NbNiB (Cmcm), r2SCAN structure, axes c < a < b
functional: DFT (PBEsol)
ballistic conductance per unit area across the (111) plane: 0.537 ×10¹⁵ S/m²

La4Al5Br2 (Cmmm), r2SCAN structure, axes c < a < b
functional: hybrid DFT (HSE06)
ballistic conductance per unit area across the (111) plane: 0.173 ×10¹⁵ S/m²

YPd2Sn (Fm-3m), r2SCAN structure
functional: LAK
remark: the lattice has imaginary phonons at 295 K in one or more functionals
ballistic conductance per unit area across the (001) plane: 0.497 ×10¹⁵ S/m²
ballistic conductance per unit area across the (110) plane: 0.522 ×10¹⁵ S/m²
ballistic conductance per unit area across the (111) plane: 0.536 ×10¹⁵ S/m²

Nb5Si3 (I4/mcm), r2SCAN structure
functional: DFT (r2SCAN)
ballistic conductance per unit area across the (001) plane: 0.434 ×10¹⁵ S/m²
ballistic conductance per unit area across the (100) plane: 0.409 ×10¹⁵ S/m²
ballistic conductance per unit area across the (110) plane: 0.415 ×10¹⁵ S/m²
ballistic conductance per unit area across the (101) plane: 0.418 ×10¹⁵ S/m²
ballistic conductance per unit area across the (111) plane: 0.418 ×10¹⁵ S/m²

ZrBe5 (P6/mmm), r2SCAN structure
functional: DFT (PBEsol)
ballistic conductance per unit area across the (0001) plane: 0.364 ×10¹⁵ S/m²
ballistic conductance per unit area across the (10-10) plane: 0.374 ×10¹⁵ S/m²
ballistic conductance per unit area across the (11-20) plane: 0.373 ×10¹⁵ S/m²
ballistic conductance per unit area across the (10-11) plane: 0.380 ×10¹⁵ S/m²

BaRu2P2 (I4/mmm), r2SCAN structure
functional: DFT (r2SCAN)
ballistic conductance per unit area across the (001) plane: 0.231 ×10¹⁵ S/m²
ballistic conductance per unit area across the (100) plane: 0.351 ×10¹⁵ S/m²
ballistic conductance per unit area across the (110) plane: 0.341 ×10¹⁵ S/m²
ballistic conductance per unit area across the (101) plane: 0.345 ×10¹⁵ S/m²
ballistic conductance per unit area across the (111) plane: 0.337 ×10¹⁵ S/m²

NbIrSi (Pnma), r2SCAN structure, axes b < a < c
functional: DFT (r2SCAN)
ballistic conductance per unit area across the (111) plane: 0.171 ×10¹⁵ S/m²

TiPtSi (Pnma), r2SCAN structure, axes b < a < c
functional: DFT (PBEsol)
ballistic conductance per unit area across the (001) plane: 0.0934 ×10¹⁵ S/m²
ballistic conductance per unit area across the (100) plane: 0.0754 ×10¹⁵ S/m²
ballistic conductance per unit area across the (010) plane: 0.102 ×10¹⁵ S/m²
ballistic conductance per unit area across the (110) plane: 0.0978 ×10¹⁵ S/m²
ballistic conductance per unit area across the (101) plane: 0.0818 ×10¹⁵ S/m²
ballistic conductance per unit area across the (011) plane: 0.101 ×10¹⁵ S/m²

D8m Mo5Si3, r2SCAN structure
functional: DFT (r2SCAN)
ballistic conductance per unit area across the (001) plane: 0.432 ×10¹⁵ S/m²
ballistic conductance per unit area across the (100) plane: 0.496 ×10¹⁵ S/m²
ballistic conductance per unit area across the (110) plane: 0.464 ×10¹⁵ S/m²
ballistic conductance per unit area across the (101) plane: 0.449 ×10¹⁵ S/m²
ballistic conductance per unit area across the (111) plane: 0.456 ×10¹⁵ S/m²

ZrPdGe (Pnma), r2SCAN structure, axes b < a < c
functional: hybrid DFT (HSE06)
remark: its Fermi surface is small, so slight doping could change this greatly
ballistic conductance per unit area across the (111) plane: 0.0427 ×10¹⁵ S/m²

ZrPdSb (Pnma), r2SCAN structure, axes b < a < c
functional: hybrid DFT (HSE06)
ballistic conductance per unit area across the (001) plane: 0.247 ×10¹⁵ S/m²
ballistic conductance per unit area across the (100) plane: 0.301 ×10¹⁵ S/m²
ballistic conductance per unit area across the (010) plane: 0.228 ×10¹⁵ S/m²
ballistic conductance per unit area across the (110) plane: 0.248 ×10¹⁵ S/m²
ballistic conductance per unit area across the (101) plane: 0.301 ×10¹⁵ S/m²
ballistic conductance per unit area across the (011) plane: 0.233 ×10¹⁵ S/m²

skutterudite LaRu4Sb12, r2SCAN structure
functional: LAK
ballistic conductance per unit area across the (001) plane: 0.194 ×10¹⁵ S/m²
ballistic conductance per unit area across the (110) plane: 0.196 ×10¹⁵ S/m²
ballistic conductance per unit area across the (111) plane: 0.200 ×10¹⁵ S/m²

La2NiGa10 (I4/mmm), r2SCAN structure
functional: r2SCAN+SOC
ballistic conductance per unit area across the (001) plane: 0.141 ×10¹⁵ S/m²
ballistic conductance per unit area across the (100) plane: 0.305 ×10¹⁵ S/m²
ballistic conductance per unit area across the (110) plane: 0.286 ×10¹⁵ S/m²
ballistic conductance per unit area across the (101) plane: 0.302 ×10¹⁵ S/m²
ballistic conductance per unit area across the (111) plane: 0.285 ×10¹⁵ S/m²

ZrIr (Cmcm), r2SCAN structure, axes a < c < b
functional: DFT (r2SCAN)
ballistic conductance per unit area across the (001) plane: 0.357 ×10¹⁵ S/m²
ballistic conductance per unit area across the (100) plane: 0.613 ×10¹⁵ S/m²
ballistic conductance per unit area across the (010) plane: 0.210 ×10¹⁵ S/m²
ballistic conductance per unit area across the (110) plane: 0.606 ×10¹⁵ S/m²
ballistic conductance per unit area across the (101) plane: 0.552 ×10¹⁵ S/m²
ballistic conductance per unit area across the (011) plane: 0.351 ×10¹⁵ S/m²

TaIrSi (Pnma), r2SCAN structure, axes b < a < c
functional: DFT (r2SCAN)
ballistic conductance per unit area across the (111) plane: 0.173 ×10¹⁵ S/m²

Na2HgPb (Cmcm), r2SCAN structure, axes c < b < a
functional: r2SCAN+SOC
ballistic conductance per unit area across the (111) plane: 0.0932 ×10¹⁵ S/m²